{"formula": "Al_Hf near the a-HfO₂/a-InGaZn₄O₇ interface", "case": "1.0 Å into the amorphous HfO2 from interface 1, at a site bonded to 5 O", "xc": "HISS", "remark": "one site in one model; a metastable level in HSE06; involves a charge at which the stack's own anions bond to each other; not converged with the cell's size; the same calculation in HSE06 missed its lab check", "E(+1/0) − E_V, with E_V of amorphous InGaZn₄O₇ [eV]": 2.31}
{"formula": "carbon substituted for silicon near the interface of SiO₂ with the (11̄00) face of 4H-SiC", "case": "0.3 Å into the amorphous SiO2 from interface 1, at a site bonded to 1 C + 3 O", "xc": "HSE06 hybrid DFT", "remark": "one site in one model; a metastable level; includes a wider rearrangement of the stack; involves a charge that breaks a bond of the interface's own; this method missed its lab check; includes rebonding", "mass-weighted displacement ΔQ between charge states -1 and -2 [amu^½ Å]": 13.7}
{"formula": "BN", "sg": "F-43m", "case": "interstitial Zn, neutral, 1e20 defects/cm³", "xc": "PBEsol (partly with r2SCAN force constants) + T-matrix and Boltzmann transport", "remark": "the same calculation in r2SCAN missed its lab check; from a small supercell, whose images affect the defect strongly", "mean phonon-defect scattering rate τ⁻¹ at 3 THz from the force-constant perturbation V_K alone [ns⁻¹]": 3.8, "mean phonon-defect scattering rate τ⁻¹ at 4 THz from the force-constant perturbation V_K alone [ns⁻¹]": 22, "mean phonon-defect scattering rate τ⁻¹ at 6 THz from the force-constant perturbation V_K alone [ns⁻¹]": 380, "mean phonon-defect scattering rate τ⁻¹ at 8 THz from the force-constant perturbation V_K alone [ns⁻¹]": 110, "mean phonon-defect scattering rate τ⁻¹ at 12 THz from the force-constant perturbation V_K alone [ns⁻¹]": 200, "mean phonon-defect scattering rate τ⁻¹ at 16 THz from the force-constant perturbation V_K alone [ns⁻¹]": 210}
{"formula": "OH-functionalized Si(111) surface with one group bonded to each top-layer Si", "case": "band of the torsion of OH bonded to Si (the higher in wavenumber of 2 such; one mode per cell) at the reacting site after the step O-H* + MoO2Cl2 → O-MoO2Cl* + HCl, 1.2 nm² cell", "xc": "r2SCAN+rVV10", "remark": "not checked against measurements; an idealized termination; the product may have lower forms", "IR intensity per cell with the field normal to the surface [km/mol]": 0.7}